Computed values

Within SCAN+rVV10, NbSeS (Cm) is found to have a computed bandgap of 0.0 eV.